Relaxed structures from a DFT study of interstitial H at the Al core of the 30° Shockley partial in AlAs (F-43m)

They can include metastable forms and reference structures, such as a clean host or a free molecule. Learned potentials proposed many of the starting structures, and made any amorphous part.

The defect in the dipole's cell (Al288As288H, net moment 1 μB), relaxed in r2SCAN:
577
Lattice="21.4726 -19.6914 0.9582 20.3661 19.6914 -0.876 0 0 16.0645" pbc="T T T"
As 12.513 9.416 -0.379
Al 14.849 10.225 -0.256
Al 28.77 10.246 -0.311
As 17.216 6.14 -0.207
As 24.186 6.135 -0.176
Al 19.539 6.952 -0.174
Al 26.494 6.955 -0.233
As 19.515 9.41 -0.187
As 26.467 9.408 -0.234
Al 21.835 10.226 -0.182
As 14.877 12.691 -0.23
Al 17.212 13.505 -0.154
Al 24.155 13.506 -0.176
Al 24.25 3.68 -0.122
As 21.839 12.684 -0.146
As 17.275 15.967 -0.064
As 24.181 15.963 -0.099
Al 15.215 0.408 0.034
Al 22.069 0.402 0.027
Al 19.61 16.804 -0.041
As 12.963 -0.45 0.099
Al 26.902 -2.869 0.22
Al 12.999 -2.91 0.274
As 29.341 -6.955 0.381
As 31.689 -3.604 0.365
Al 10.744 -6.281 0.466
Al 31.67 -6.097 0.472
As 10.759 -3.872 0.472
As 8.404 -7.007 0.597
Al 6.12 -2.886 0.718
Al 34.046 -2.861 0.814
As 6.177 -0.418 0.876
Al 3.931 0.436 0.96
As 41.263 -0.423 1.069
Al 38.974 0.416 1.131
As 34.261 -0.402 1.212
As 4.237 2.884 1.208
Al 6.603 3.675 1.28
As 6.656 6.142 1.375
Al 34.571 3.767 1.462
As 34.589 6.208 1.508
As 32.244 3.06 1.629
Al 9.002 6.928 1.551
Al 11.346 10.258 1.607
As 11.435 2.812 1.663
As 13.705 6.135 1.706
Al 29.951 7.016 1.658
As 29.94 9.456 1.679
Al 13.755 3.671 1.782
Al 27.707 3.696 1.818
As 20.707 6.135 1.842
As 27.66 6.151 1.771
Al 16.035 6.95 1.788
Al 23.022 6.951 1.832
As 16.022 9.412 1.765
As 22.993 9.407 1.822
Al 18.35 10.226 1.819
Al 25.307 10.224 1.783
As 25.302 12.677 1.816
As 9.571 -0.605 1.864
As 30.068 -0.437 1.923
Al 32.201 0.673 1.918
As 18.458 2.862 1.889
As 25.414 2.86 1.893
Al 20.772 3.678 1.902
As 18.367 12.687 1.855
Al 20.691 13.509 1.872
Al 23.064 16.806 1.934
As 23.255 -0.422 2.04
Al 18.609 0.409 2.047
Al 25.554 0.405 2.003
As 20.742 15.969 1.957
As 16.314 -0.416 2.088
Al 11.762 0.386 2.052
As 18.759 -16.814 2.207
Al 21.079 -15.984 2.169
As 21.145 -13.524 2.247
As 21.08 -3.691 2.181
Al 16.435 -2.871 2.206
Al 23.395 -2.877 2.183
Al 16.536 -12.682 2.305
Al 23.471 -12.707 2.256
As 16.534 -10.231 2.331
As 23.493 -10.245 2.283
Al 18.849 -9.418 2.285
Al 25.822 -9.434 2.327
As 18.825 -6.962 2.268
As 25.814 -6.97 2.297
Al 14.182 -6.16 2.345
Al 21.14 -6.148 2.251
As 14.139 -3.705 2.296
As 28.098 -3.691 2.271
Al 30.424 -2.855 2.306
Al 28.142 -6.155 2.366
Al 9.565 -2.986 2.426
As 30.496 -10.281 2.466
Al 11.897 -9.448 2.46
As 11.885 -7.007 2.488
As 32.84 -6.95 2.512
Al 7.244 -6.195 2.619
Al 35.185 -6.169 2.726
As 7.256 -3.751 2.68
As 35.24 -3.701 2.815
Al 7.518 0.396 2.809
Al 37.598 -2.893 2.909
As 2.832 -0.421 2.969
Al 0.548 0.421 3.029
As 37.804 -0.432 3.117
Al 35.526 0.408 3.223
As 7.812 2.825 3.28
As 35.668 2.876 3.442
Al 33.438 7.005 3.539
H 32.236 0.69 3.6
Al 10.185 3.585 3.605
As 10.18 6.074 3.588
As 12.513 9.415 3.639
Al 31.113 3.829 3.674
As 31.108 6.255 3.662
Al 12.509 6.935 3.692
Al 28.779 10.253 3.701
As 14.947 2.855 3.829
As 28.869 2.873 3.825
As 17.212 6.134 3.811
As 24.189 6.138 3.838
Al 19.536 6.949 3.844
Al 26.497 6.966 3.783
As 19.516 9.408 3.829
As 26.471 9.419 3.781
Al 14.848 10.229 3.761
Al 21.837 10.228 3.835
As 14.871 12.698 3.789
Al 24.166 13.512 3.84
As 21.945 2.859 3.919
Al 17.273 3.675 3.88
Al 24.248 3.682 3.894
As 21.847 12.688 3.869
Al 17.206 13.507 3.864
As 24.213 15.974 3.915
As 26.691 -0.426 4.044
Al 22.088 0.404 4.035
Al 28.972 0.41 3.959
As 17.261 15.969 3.959
Al 19.596 16.803 3.978
As 19.793 -0.418 4.053
Al 15.104 0.404 4.068
As 22.221 -16.809 4.171
Al 17.616 -15.984 4.23
Al 24.557 -15.984 4.181
As 17.606 -3.695 4.212
As 24.576 -3.698 4.214
Al 19.91 -2.873 4.18
Al 26.896 -2.877 4.248
As 12.791 -0.43 4.16
As 17.672 -13.523 4.3
As 24.628 -13.523 4.266
Al 19.99 -12.702 4.263
Al 26.965 -12.714 4.332
As 20.004 -10.242 4.291
As 26.997 -10.246 4.348
Al 22.326 -9.426 4.288
As 15.354 -6.972 4.34
As 22.309 -6.967 4.267
Al 24.632 -6.157 4.292
Al 17.662 -6.149 4.277
Al 12.961 -2.884 4.294
As 13.07 -10.249 4.441
Al 15.377 -9.422 4.351
As 29.345 -6.952 4.399
As 31.703 -3.597 4.385
Al 29.332 -9.433 4.451
Al 10.703 -6.159 4.487
Al 31.675 -6.096 4.489
As 10.663 -3.69 4.498
As 8.4 -6.992 4.611
Al 6.169 -2.891 4.73
Al 34.08 -2.877 4.832
As 6.374 -0.426 4.846
Al 4.062 0.414 4.953
As 41.211 -0.423 5.093
Al 38.921 0.417 5.165
As 4.259 2.873 5.217
As 34.423 -0.45 5.256
Al 32.294 0.672 5.274
Al 6.615 3.671 5.282
As 6.662 6.139 5.382
Al 34.592 3.773 5.483
As 34.596 6.212 5.532
Al 9.006 6.928 5.563
Al 11.346 10.259 5.623
As 11.401 2.791 5.693
As 32.278 3.049 5.666
As 13.696 6.12 5.726
Al 29.946 7.024 5.688
As 29.938 9.462 5.697
Al 13.737 3.651 5.805
Al 27.698 3.7 5.827
As 27.656 6.154 5.784
Al 16.028 6.943 5.804
Al 23.023 6.95 5.847
As 16.019 9.407 5.778
As 22.993 9.405 5.838
Al 18.349 10.223 5.834
Al 25.307 10.221 5.8
As 25.299 12.673 5.836
As 18.462 2.862 5.904
As 25.406 2.86 5.907
Al 20.776 3.678 5.918
As 20.709 6.134 5.857
As 18.368 12.685 5.867
Al 20.693 13.508 5.884
Al 23.068 16.81 5.94
As 30.223 -0.39 5.973
Al 18.622 0.409 6.04
Al 25.525 0.405 6.035
As 20.746 15.969 5.965
As 16.331 -0.421 6.058
As 23.234 -0.425 6.063
As 18.746 -16.814 6.226
Al 21.07 -15.983 6.188
As 21.077 -3.693 6.202
Al 16.436 -2.875 6.21
Al 23.39 -2.879 6.203
Al 11.635 0.373 6.2
As 21.141 -13.523 6.264
Al 16.541 -12.679 6.324
Al 23.467 -12.701 6.273
As 23.494 -10.24 6.299
Al 18.849 -9.417 6.304
Al 25.824 -9.429 6.345
As 18.823 -6.962 6.289
As 25.82 -6.963 6.314
Al 14.185 -6.165 6.35
Al 21.138 -6.149 6.27
As 14.14 -3.712 6.286
As 28.118 -3.673 6.288
Al 30.451 -2.835 6.334
As 16.535 -10.228 6.352
Al 28.15 -6.143 6.384
As 30.497 -10.282 6.482
Al 11.897 -9.45 6.452
As 11.886 -7.01 6.451
As 32.838 -6.949 6.531
Al 7.241 -6.205 6.643
Al 9.546 -2.986 6.603
As 7.239 -3.763 6.723
Al 35.182 -6.166 6.753
As 35.229 -3.7 6.858
Al 37.585 -2.886 6.937
As 2.853 -0.415 6.933
Al 0.564 0.42 7.008
Al 7.386 0.422 6.957
As 9.561 -0.596 7.138
As 37.769 -0.424 7.17
Al 35.484 0.438 7.312
As 7.781 2.851 7.309
As 35.667 2.895 7.477
Al 10.168 3.593 7.631
As 10.174 6.08 7.606
Al 33.431 7.013 7.56
Al 31.103 3.788 7.695
As 31.111 6.227 7.672
Al 12.505 6.936 7.708
As 12.513 9.416 7.655
Al 28.77 10.246 7.72
As 14.962 2.856 7.842
As 28.846 2.89 7.835
As 17.216 6.14 7.826
Al 26.495 6.955 7.804
As 19.515 9.41 7.845
As 26.467 9.408 7.799
Al 14.849 10.225 7.777
As 14.877 12.691 7.803
Al 29 0.444 7.946
As 21.945 2.857 7.938
Al 17.279 3.683 7.892
Al 24.251 3.679 7.915
As 24.186 6.134 7.857
Al 19.539 6.952 7.859
Al 21.835 10.226 7.851
As 21.839 12.684 7.886
Al 17.212 13.505 7.878
Al 24.155 13.506 7.857
As 24.181 15.963 7.933
As 26.715 -0.416 8.036
As 17.275 15.966 7.968
Al 19.609 16.804 7.99
As 12.963 -0.45 8.131
As 19.767 -0.416 8.076
Al 15.215 0.408 8.067
Al 22.07 0.401 8.059
As 22.226 -16.81 8.179
Al 24.562 -15.986 8.188
As 17.593 -3.69 8.23
As 24.581 -3.693 8.228
Al 19.9 -2.871 8.197
Al 17.615 -15.981 8.255
As 17.673 -13.521 8.32
As 24.63 -13.525 8.276
Al 19.991 -12.701 8.281
Al 26.969 -12.723 8.344
As 20.007 -10.241 8.308
Al 22.327 -9.425 8.305
As 22.312 -6.966 8.283
Al 24.635 -6.153 8.307
Al 17.653 -6.146 8.295
Al 12.999 -2.91 8.306
Al 26.902 -2.867 8.261
As 26.997 -10.253 8.363
Al 15.368 -9.418 8.369
As 15.343 -6.965 8.359
As 29.341 -6.956 8.416
As 31.694 -3.605 8.411
As 13.054 -10.231 8.458
Al 29.331 -9.436 8.467
Al 10.744 -6.281 8.498
Al 31.67 -6.095 8.508
As 10.759 -3.872 8.505
As 8.404 -7.007 8.628
Al 6.12 -2.886 8.75
Al 34.05 -2.824 8.859
As 6.177 -0.418 8.908
Al 3.93 0.436 8.992
As 41.264 -0.423 9.098
Al 38.974 0.413 9.164
As 4.237 2.884 9.24
As 34.207 -0.375 9.251
Al 6.603 3.675 9.312
As 6.656 6.141 9.408
Al 34.547 3.759 9.512
As 34.589 6.203 9.546
Al 9.002 6.928 9.583
Al 11.346 10.259 9.64
As 11.435 2.812 9.695
As 32.239 3.024 9.67
As 13.705 6.135 9.739
Al 29.95 7.02 9.696
As 29.939 9.46 9.71
Al 13.755 3.671 9.815
As 27.661 6.148 9.804
Al 16.035 6.95 9.82
As 16.022 9.412 9.796
Al 25.308 10.225 9.816
As 25.302 12.678 9.848
As 9.571 -0.605 9.896
As 18.458 2.862 9.922
As 25.417 2.86 9.927
Al 20.772 3.678 9.935
Al 27.714 3.691 9.868
As 20.707 6.135 9.874
Al 23.022 6.951 9.865
As 22.994 9.407 9.855
Al 18.35 10.226 9.851
As 18.367 12.688 9.887
Al 20.691 13.509 9.904
As 30.081 -0.43 9.957
Al 25.553 0.404 10.042
As 20.741 15.969 9.989
Al 23.064 16.806 9.966
As 16.314 -0.415 10.12
As 23.253 -0.422 10.072
Al 11.762 0.386 10.085
Al 18.61 0.409 10.079
As 18.758 -16.816 10.24
Al 21.077 -15.985 10.202
As 21.079 -3.692 10.213
Al 16.435 -2.871 10.238
Al 23.393 -2.877 10.217
As 21.145 -13.525 10.279
Al 16.532 -12.683 10.341
Al 23.47 -12.708 10.289
As 23.492 -10.246 10.316
Al 18.848 -9.418 10.318
As 18.824 -6.963 10.301
As 25.812 -6.972 10.33
Al 21.139 -6.148 10.283
As 14.139 -3.704 10.328
As 28.096 -3.692 10.306
Al 30.415 -2.837 10.342
Al 32.211 0.672 10.334
As 16.534 -10.231 10.364
Al 25.82 -9.435 10.36
Al 14.182 -6.16 10.378
Al 28.139 -6.154 10.4
As 30.496 -10.281 10.499
Al 11.897 -9.446 10.494
As 11.885 -7.005 10.52
As 32.841 -6.949 10.546
Al 9.565 -2.986 10.459
Al 7.244 -6.196 10.65
As 7.256 -3.751 10.712
Al 35.184 -6.164 10.758
As 35.242 -3.699 10.846
Al 7.517 0.396 10.841
Al 37.597 -2.888 10.941
As 2.831 -0.421 11.001
As 37.812 -0.431 11.147
Al 0.548 0.42 11.06
Al 35.517 0.377 11.244
As 7.812 2.825 11.313
As 35.666 2.857 11.475
Al 10.184 3.585 11.637
As 10.18 6.074 11.62
Al 33.433 7.006 11.573
Al 31.139 3.833 11.71
As 31.104 6.262 11.696
Al 12.508 6.935 11.724
As 12.513 9.415 11.671
Al 28.779 10.255 11.734
As 17.212 6.134 11.843
Al 26.498 6.965 11.816
As 26.472 9.419 11.814
Al 14.848 10.229 11.793
As 14.871 12.697 11.819
As 14.947 2.856 11.861
As 28.887 2.863 11.859
Al 17.273 3.675 11.912
Al 24.25 3.681 11.927
As 24.19 6.138 11.871
Al 19.536 6.949 11.876
As 19.516 9.409 11.861
Al 21.837 10.228 11.867
As 21.847 12.688 11.901
Al 17.205 13.507 11.897
Al 24.166 13.513 11.872
As 24.213 15.974 11.947
Al 28.988 0.387 11.999
As 21.946 2.859 11.952
As 17.262 15.969 11.99
Al 19.595 16.803 12.01
As 19.793 -0.418 12.086
As 26.689 -0.423 12.079
Al 15.105 0.404 12.1
Al 22.089 0.404 12.068
As 22.221 -16.81 12.202
Al 24.557 -15.984 12.212
As 17.606 -3.694 12.245
As 24.574 -3.698 12.246
Al 19.91 -2.873 12.212
As 12.792 -0.43 12.193
Al 17.604 -15.99 12.262
As 17.671 -13.527 12.332
As 24.629 -13.523 12.298
Al 19.988 -12.704 12.295
As 20.003 -10.243 12.323
Al 22.324 -9.427 12.32
As 22.307 -6.968 12.3
Al 24.631 -6.157 12.324
Al 17.662 -6.149 12.31
Al 12.961 -2.883 12.326
Al 26.893 -2.871 12.279
Al 26.965 -12.714 12.364
As 26.997 -10.246 12.38
Al 15.377 -9.421 12.383
As 15.355 -6.97 12.372
As 29.346 -6.951 12.43
As 31.706 -3.591 12.413
As 13.071 -10.247 12.474
Al 29.332 -9.431 12.483
Al 10.703 -6.158 12.52
Al 31.674 -6.084 12.519
As 10.663 -3.69 12.53
As 8.4 -6.99 12.644
Al 6.169 -2.891 12.762
Al 34.083 -2.856 12.856
As 6.373 -0.426 12.878
Al 32.279 0.672 12.924
Al 4.061 0.414 12.985
As 41.214 -0.423 13.126
Al 38.925 0.415 13.192
As 4.259 2.873 13.249
As 34.415 -0.443 13.285
Al 6.615 3.671 13.314
As 6.662 6.139 13.414
Al 34.57 3.764 13.502
As 34.597 6.207 13.56
Al 9.005 6.928 13.595
As 11.401 2.791 13.725
As 32.282 3.002 13.687
Al 29.945 7.027 13.717
As 29.937 9.465 13.731
Al 11.346 10.261 13.654
Al 13.737 3.651 13.837
Al 27.707 3.694 13.846
As 13.696 6.121 13.758
As 27.658 6.151 13.816
Al 16.028 6.943 13.836
As 16.019 9.407 13.81
Al 25.307 10.222 13.832
As 18.462 2.862 13.936
As 25.41 2.861 13.939
Al 20.775 3.678 13.95
As 20.709 6.134 13.889
Al 23.024 6.95 13.879
As 22.993 9.406 13.871
Al 18.349 10.223 13.866
As 18.368 12.685 13.899
As 25.299 12.674 13.869
Al 20.692 13.509 13.917
As 30.276 -0.363 14
As 20.746 15.969 13.998
Al 23.067 16.81 13.972
As 16.331 -0.42 14.091
As 23.233 -0.425 14.098
Al 18.622 0.409 14.072
Al 25.525 0.405 14.064
Al 21.069 -15.983 14.219
As 21.076 -3.693 14.234
Al 16.436 -2.875 14.242
Al 23.389 -2.878 14.234
Al 11.635 0.373 14.232
As 18.747 -16.815 14.255
As 21.141 -13.523 14.295
Al 23.467 -12.701 14.305
As 23.494 -10.24 14.331
Al 18.849 -9.417 14.336
As 18.823 -6.962 14.321
As 25.821 -6.963 14.345
Al 21.138 -6.149 14.302
As 14.141 -3.711 14.318
As 28.121 -3.671 14.315
Al 30.445 -2.799 14.344
Al 16.538 -12.68 14.353
As 16.535 -10.229 14.384
Al 25.824 -9.428 14.377
Al 14.186 -6.164 14.382
Al 28.15 -6.139 14.413
As 30.497 -10.281 14.513
Al 11.896 -9.448 14.483
As 11.886 -7.009 14.483
As 32.838 -6.948 14.56
Al 9.546 -2.986 14.635
Al 7.242 -6.205 14.676
Al 35.182 -6.167 14.782
As 7.239 -3.763 14.756
As 35.232 -3.702 14.879
Al 37.586 -2.885 14.967
As 2.853 -0.415 14.967
Al 0.564 0.42 15.042
Al 7.386 0.422 14.989
As 9.561 -0.596 15.171
As 37.776 -0.424 15.203
Al 35.493 0.442 15.301
As 7.781 2.851 15.341
As 35.671 2.896 15.495
As 10.174 6.08 15.639
Al 33.431 7.012 15.581
Al 10.168 3.593 15.663
Al 31.108 3.784 15.679
As 31.112 6.224 15.7
Al 12.505 6.936 15.74
Al 29.005 0.44 15.935
As 14.962 2.856 15.874
As 28.851 2.889 15.863
Al 17.279 3.683 15.925
As 21.944 2.857 15.97
As 19.767 -0.416 16.109
As 26.719 -0.417 16.066
As 22.226 -16.81 16.211
Al 24.562 -15.986 16.22
Al 19.9 -2.871 16.229
Al 17.618 -15.981 16.282
As 17.674 -13.521 16.349
As 24.63 -13.525 16.308
Al 19.991 -12.7 16.312
As 20.007 -10.241 16.339
Al 22.328 -9.425 16.337
As 22.313 -6.966 16.315
Al 24.636 -6.153 16.338
Al 17.653 -6.146 16.327
As 17.593 -3.69 16.263
As 24.582 -3.693 16.26
Al 26.969 -12.723 16.376
As 26.997 -10.252 16.394
Al 15.368 -9.419 16.399
As 15.343 -6.966 16.391
As 13.054 -10.231 16.489
Al 29.331 -9.436 16.498
